* thermal ALD of Ru on Ru(10-15) using Ru(dmbd)(CO)3 and NH3, doses: 10 Pa for 2 s then 100 Pa for 10 s, with 5 s purges, dmbd: 2,3-dimethylbutadiene: a mean-field microkinetic model on RPBE//rev-vdW-DF2 (worse than guessing on published processes) (remark: this model missed its lab check; every site acts as a step edge in the model; the precursor already loosens a ligand as it lands; the model has no sink for the precursor's carbon, so any that stays limits growth; self-limited growth) net per-cycle Ru growth at 400 °C 0.18 atoms/nm²